Simulation summary

a-InGaZnO4 at a low density of 4.75 g/cm³, O atom (neighbours In at 2.06 Å (which has 4 O), In at 2.16 Å (5 O), Zn at 2.16 Å (4 O), In at 2.34 Å (6 O); 2.42 Å from the defect) at an O vacancy (charge +2; the missing O was bonded to 2 In and 2 Zn; nearest metals Zn at 1.9 Å, Zn at 2.3 Å, In at 2.3 Å, In at 3.0 Å and Zn at 3.3 Å), broadening width 1 eV, energies corrected to reproduce the experimental peak in ZnO
functional: LAK with a full core hole on r²SCAN geometries
remark: not checked against measurements; a learned potential made the glass; the structure isn't a minimum in HSE06; includes a lasting rearrangement of the glass
oxygen K-edge photoabsorption cross section at peak 1 of 2: 0.90 Mb
σ_abs at O K-edge peak 2 of 2: 0.61 Mb

a-InGaO (In:Ga = 3:1), O atom (neighbours Ga at 1.85 Å (which has 4 O), In at 2.08 Å (6 O), In at 2.16 Å (6 O)), sample 6, generated by quenching, no defect introduced, smeared by 1 eV, energy axis anchored to the peak position measured for ZnO
functional: LAK with a full core hole on r²SCAN geometries
remark: not checked against measurements; a learned potential made the glass
oxygen K-edge photoabsorption cross section at peak 1 of 2: 1.12 Mb
σ_abs at O K-edge peak 2 of 2: 0.87 Mb

a-GaZnO (Ga:Zn = 5:1), mean spectrum of 8 random O atoms, sample 4, generated by quenching, no defect introduced, smeared by 1 eV, energy axis anchored to the peak position measured for ZnO
functional: r²SCAN with half a core hole
remark: not checked against measurements; a learned potential made the glass
O K-edge peak absorption cross section (single peak): 1.10 Mb

amorphous In-Zn oxide (In:Zn = 5:1), O atom (of a hydroxyl; neighbours Zn at 1.98 Å (which has 4 O), Zn at 2.12 Å (5 O), In at 2.21 Å (6 O); H at 1.026 Å; 1.03 Å from the defect) at interstitial H (charge +1; as a hydroxyl; nearest metals Zn at 2.5 Å, Zn at 2.5 Å, In at 2.7 Å, In at 2.7 Å and In at 2.8 Å), 1 eV broadening, energy scale calibrated to ZnO's measured peak
functional: LAK with a full core hole on r²SCAN geometries
remark: not checked against measurements; a learned potential made the glass
O K-edge peak absorption cross section (single peak): 1.25 Mb

a-GaZnO (Ga:Zn = 1:5), O atom (neighbours Ga at 1.84 Å (which has 4 O), Zn at 1.99 Å (5 O), Zn at 1.99 Å (4 O), Zn at 2.11 Å (5 O)), sample 3, generated by quenching, no defect introduced, smeared by 1 eV, energy axis anchored to the peak position measured for ZnO
functional: r²SCAN with a full core hole
remark: not checked against measurements; a learned potential made the glass
oxygen K-edge photoabsorption cross section at peak 1 of 2: 1.08 Mb
σ_abs at O K-edge peak 2 of 2: 0.64 Mb

a-InGaO (In:Ga = 2:1), O atom (neighbours Ga at 1.87 Å (which has 4 O), Ga at 1.92 Å (5 O), In at 2.10 Å (6 O); 2.48 Å from the defect) at an O vacancy (charge +2; the missing O was bonded to 1 In and 2 Ga; nearest metals Ga at 2.1 Å, In at 2.2 Å, Ga at 2.6 Å, Ga at 2.8 Å and In at 3.6 Å), broadening width 1 eV, energies corrected to reproduce the experimental peak in ZnO
functional: r²SCAN with half a core hole
remark: not checked against measurements; a learned potential made the glass; includes a lasting rearrangement of the glass
oxygen K-edge photoabsorption cross section at peak 1 of 4: 1.39 Mb
σ_abs at O K-edge peak 2 of 4: 0.74 Mb
peak absorption cross section σ_peak at the oxygen K edge (3rd peak out of 4): 0.76 Mb
O K-edge NEXAFS peak height (absolute cross section, 4th of 4 peaks): 0.47 Mb

a-GaZnO (Ga:Zn = 1:1), O atom (neighbours Ga at 1.92 Å (which has 4 O), Ga at 1.92 Å (4 O), Zn at 2.04 Å (5 O), Zn at 2.08 Å (4 O)), sample 3, generated by quenching, no defect introduced, smeared by 1 eV, energy axis anchored to the peak position measured for ZnO
functional: r²SCAN with a full core hole
remark: not checked against measurements; a learned potential made the glass
oxygen K-edge photoabsorption cross section at peak 1 of 2: 1.24 Mb
σ_abs at O K-edge peak 2 of 2: 1.40 Mb

a-InGaO (In:Ga = 1:2), O atom (neighbours Ga at 1.82 Å (which has 4 O), Ga at 1.88 Å (4 O), In at 2.12 Å (5 O)), sample 1, generated by quenching, no defect introduced, smeared by 1 eV, energy axis anchored to the peak position measured for ZnO
functional: LAK with a full core hole on r²SCAN geometries
remark: not checked against measurements; a learned potential made the glass
oxygen K-edge photoabsorption cross section at peak 1 of 3: 1.08 Mb
σ_abs at O K-edge peak 2 of 3: 0.89 Mb
peak absorption cross section σ_peak at the oxygen K edge (3rd peak out of 3): 0.89 Mb

amorphous indium gallium zinc oxide with an atomic ratio of In:Ga:Zn = 1:2:1, O atom (neighbours Ga at 1.86 Å (which has 4 O), Ga at 1.86 Å (5 O), In at 2.25 Å (6 O)), sample 7, generated by quenching, no defect introduced, smeared by 1 eV, energy axis anchored to the peak position measured for ZnO
functional: LAK with a full core hole on r²SCAN geometries
remark: not checked against measurements; a learned potential made the glass
oxygen K-edge photoabsorption cross section at peak 1 of 2: 1.03 Mb
σ_abs at O K-edge peak 2 of 2: 0.97 Mb

amorphous indium gallium zinc oxide with an atomic ratio of In:Ga:Zn = 4:2:3, O atom (neighbours Ga at 1.80 Å (which has 4 O), Zn at 2.08 Å (4 O), In at 2.12 Å (5 O)), sample 6, generated by quenching, no defect introduced, smeared by 1 eV, energy axis anchored to the peak position measured for ZnO
functional: LAK with a full core hole on r²SCAN geometries
remark: not checked against measurements; a learned potential made the glass
oxygen K-edge photoabsorption cross section at peak 1 of 2: 1.13 Mb
σ_abs at O K-edge peak 2 of 2: 0.37 Mb

amorphous In-Ga-Zn oxide (In:Ga:Zn = 2:2:1), O atom (of a hydroxyl; neighbours Ga at 1.88 Å (which has 4 O), Ga at 1.96 Å (4 O); H at 0.991 Å; 0.99 Å from the defect) at interstitial H (charge +1; as a hydroxyl; nearest metals Ga at 2.4 Å, Ga at 2.4 Å, In at 2.9 Å, In at 3.1 Å and Ga at 3.1 Å), 1 eV broadening, energy scale calibrated to ZnO's measured peak
functional: r²SCAN with a full core hole
remark: not checked against measurements; a learned potential made the glass
oxygen K-edge photoabsorption cross section at peak 1 of 2: 1.36 Mb
σ_abs at O K-edge peak 2 of 2: 1.28 Mb

amorphous indium gallium zinc oxide with an atomic ratio of In:Ga:Zn = 2:3:1, O atom (neighbours Ga at 1.85 Å (which has 4 O), Zn at 2.02 Å (4 O), Ga at 2.15 Å (6 O), In at 2.17 Å (5 O); 3.77 Å from the defect) at an O vacancy (charge +2; the missing O was bonded to 1 In, 2 Ga and 1 Zn; nearest metals In at 2.0 Å, Ga at 2.0 Å, Zn at 2.2 Å, Ga at 2.4 Å and Ga at 3.4 Å), broadening width 1 eV, energies corrected to reproduce the experimental peak in ZnO
functional: r²SCAN with half a core hole
remark: not checked against measurements; a learned potential made the glass; includes a lasting rearrangement of the glass
oxygen K-edge photoabsorption cross section at peak 1 of 3: 1.27 Mb
σ_abs at O K-edge peak 2 of 3: 0.87 Mb
peak absorption cross section σ_peak at the oxygen K edge (3rd peak out of 3): 0.62 Mb

amorphous indium gallium zinc oxide with an atomic ratio of In:Ga:Zn = 1:4:1, O atom (of a hydroxyl; neighbours Ga at 1.85 Å (which has 4 O), In at 2.22 Å (6 O); H at 0.969 Å; 0.97 Å from the defect) at interstitial H (charge +1; as a hydroxyl; nearest metals Ga at 2.5 Å, In at 2.7 Å, Ga at 2.8 Å, In at 3.1 Å and Ga at 3.2 Å), broadening width 1 eV, energies corrected to reproduce the experimental peak in ZnO
functional: r²SCAN with a full core hole
remark: not checked against measurements; a learned potential made the glass
oxygen K-edge photoabsorption cross section at peak 1 of 2: 1.48 Mb
σ_abs at O K-edge peak 2 of 2: 1.06 Mb

amorphous Ga2O3 (a-Ga2O3), O atom (neighbours Ga at 1.84 Å (which has 4 O), Ga at 1.86 Å (4 O), Ga at 1.98 Å (3 O); 2.16 Å from the defect) at an O vacancy (charge 0; the missing O was bonded to 3 Ga; nearest metals Ga at 1.4 Å, Ga at 1.6 Å, Ga at 2.3 Å, Ga at 3.1 Å and Ga at 3.6 Å), broadening width 1 eV, energies corrected to reproduce the experimental peak in ZnO
functional: r²SCAN with a full core hole
remark: not checked against measurements; a learned potential made the glass
oxygen K-edge photoabsorption cross section at peak 1 of 3: 1.42 Mb
σ_abs at O K-edge peak 2 of 3: 0.80 Mb
peak absorption cross section σ_peak at the oxygen K edge (3rd peak out of 3): 0.39 Mb

a-GaZnO (Ga:Zn = 1:2), O atom (neighbours Zn at 1.84 Å (which has 3 O), Zn at 1.98 Å (4 O), Zn at 2.00 Å (4 O), Zn at 2.02 Å (4 O); 3.3 Å from the defect) at an O vacancy (charge +2; the missing O was bonded to 4 Zn; nearest metals Zn at 2.4 Å, Zn at 2.5 Å, Zn at 2.7 Å, Zn at 2.8 Å and Zn at 3.2 Å), broadening width 1 eV, energies corrected to reproduce the experimental peak in ZnO
functional: r²SCAN with a full core hole
remark: not checked against measurements; a learned potential made the glass
oxygen K-edge photoabsorption cross section at peak 1 of 3: 0.86 Mb
σ_abs at O K-edge peak 2 of 3: 1.10 Mb
peak absorption cross section σ_peak at the oxygen K edge (3rd peak out of 3): 0.52 Mb

amorphous indium gallium zinc oxide with an atomic ratio of In:Ga:Zn = 5:1:6, O atom (neighbours Zn at 2.01 Å (which has 4 O), Zn at 2.03 Å (4 O), In at 2.04 Å (5 O), In at 2.18 Å (6 O)), sample 7, generated by quenching, no defect introduced, smeared by 1 eV, energy axis anchored to the peak position measured for ZnO
functional: r²SCAN with half a core hole
remark: not checked against measurements; a learned potential made the glass
oxygen K-edge photoabsorption cross section at peak 1 of 4: 1.04 Mb
σ_abs at O K-edge peak 2 of 4: 0.96 Mb
peak absorption cross section σ_peak at the oxygen K edge (3rd peak out of 4): 0.88 Mb
O K-edge NEXAFS peak height (absolute cross section, 4th of 4 peaks): 0.60 Mb

amorphous indium gallium zinc oxide with an atomic ratio of In:Ga:Zn = 2:1:2, mean spectrum of 8 random O atoms, sample 7, generated by quenching, no defect introduced, smeared by 1 eV, energy axis anchored to the peak position measured for ZnO
functional: r²SCAN with half a core hole
remark: not checked against measurements; a learned potential made the glass
oxygen K-edge photoabsorption cross section at peak 1 of 2: 0.91 Mb
σ_abs at O K-edge peak 2 of 2: 1.05 Mb

amorphous In-Zn oxide (In:Zn = 1:5), O atom (neighbours Zn at 1.98 Å (which has 4 O), Zn at 1.98 Å (4 O), In at 2.18 Å (6 O), In at 2.18 Å (6 O)), defect-free, quenched sample 3, 1 eV broadening, energy scale calibrated to ZnO's measured peak
functional: r²SCAN with half a core hole
remark: not checked against measurements; a learned potential made the glass
oxygen K-edge photoabsorption cross section at peak 1 of 3: 1.33 Mb
σ_abs at O K-edge peak 2 of 3: 0.74 Mb
peak absorption cross section σ_peak at the oxygen K edge (3rd peak out of 3): 0.85 Mb

amorphous indium gallium zinc oxide with an atomic ratio of In:Ga:Zn = 2:1:3, mean spectrum of 8 random O atoms, sample 4, generated by quenching, no defect introduced, smeared by 1 eV, energy axis anchored to the peak position measured for ZnO
functional: r²SCAN with a full core hole
remark: not checked against measurements; a learned potential made the glass
oxygen K-edge photoabsorption cross section at peak 1 of 2: 0.89 Mb
σ_abs at O K-edge peak 2 of 2: 0.83 Mb

a-InZnO (In:Zn = 2:1), O atom (neighbours In at 2.14 Å (which has 5 O), In at 2.16 Å (5 O), In at 2.30 Å (6 O), In at 2.33 Å (6 O)), sample 7, generated by quenching, no defect introduced, smeared by 1 eV, energy axis anchored to the peak position measured for ZnO
functional: r²SCAN with half a core hole
remark: not checked against measurements; a learned potential made the glass
oxygen K-edge photoabsorption cross section at peak 1 of 3: 1.23 Mb
σ_abs at O K-edge peak 2 of 3: 0.86 Mb
peak absorption cross section σ_peak at the oxygen K edge (3rd peak out of 3): 0.87 Mb

a-InGaO (In:Ga = 1:5), O atom (neighbours Ga at 1.83 Å (which has 4 O), Ga at 1.95 Å (5 O), Ga at 2.00 Å (4 O), In at 2.62 Å (6 O)), sample 5, generated by quenching, no defect introduced, smeared by 1 eV, energy axis anchored to the peak position measured for ZnO
functional: r²SCAN with half a core hole
remark: not checked against measurements; a learned potential made the glass
oxygen K-edge photoabsorption cross section at peak 1 of 3: 1.28 Mb
σ_abs at O K-edge peak 2 of 3: 0.78 Mb
peak absorption cross section σ_peak at the oxygen K edge (3rd peak out of 3): 0.72 Mb

amorphous In-Ga oxide (In:Ga = 1:1), O atom (neighbours Ga at 1.77 Å (which has 4 O), Ga at 1.79 Å (4 O)), defect-free, quenched sample 8, 1 eV broadening, energy scale calibrated to ZnO's measured peak
functional: r²SCAN with half a core hole
remark: not checked against measurements; a learned potential made the glass
oxygen K-edge photoabsorption cross section at peak 1 of 2: 1.00 Mb
σ_abs at O K-edge peak 2 of 2: 0.88 Mb

amorphous In-Ga-Zn oxide (In:Ga:Zn = 2:1:1), O atom (neighbours Ga at 1.83 Å (which has 4 O), Zn at 2.05 Å (4 O), In at 2.10 Å (6 O), Ga at 2.25 Å (5 O)), defect-free, quenched sample 6, 1 eV broadening, energy scale calibrated to ZnO's measured peak
functional: r²SCAN with a full core hole
remark: not checked against measurements; a learned potential made the glass
oxygen K-edge photoabsorption cross section at peak 1 of 2: 1.06 Mb
σ_abs at O K-edge peak 2 of 2: 0.99 Mb

amorphous indium gallium zinc oxide with an atomic ratio of In:Ga:Zn = 3:2:1, O atom (neighbours Ga at 1.85 Å (which has 4 O), Ga at 1.88 Å (4 O), In at 2.20 Å (5 O)), sample 6, generated by quenching, no defect introduced, smeared by 1 eV, energy axis anchored to the peak position measured for ZnO
functional: r²SCAN with a full core hole
remark: not checked against measurements; a learned potential made the glass
oxygen K-edge photoabsorption cross section at peak 1 of 2: 1.12 Mb
σ_abs at O K-edge peak 2 of 2: 0.42 Mb